DFT (r2SCAN) run on SrNiRh (space group Imma) finished: Ni–Ni nearest-neighbor distance = 2.61 Å, minimum nickel–rhodium bond distance d_min = 2.66 Å, minimum strontium–nickel bond distance d_min = 3.08 Å